Simulation summary

monoclinic CaInO$_{2}$Cl(100) surface (C2/m), 21.6 Å thick layer by HSE06 → computed smallest direct gap 3.371 eV
rhombohedral ThOI$_{2}$ (R3m), 2D form, 4L by HSE06+D3(BJ) → computed smallest direct gap 2.428 eV
cobaltite (cobalt arsenide sulfide), (010) face, 5.5 Å thick layer by HSEsol → computed smallest direct gap 1.233 eV
BSe (P-3m1), sheet, 3 layers by HSE06+D3 → computed smallest direct gap 3.934 eV, hole mass (harmonic mean over directions) 8.457 m_e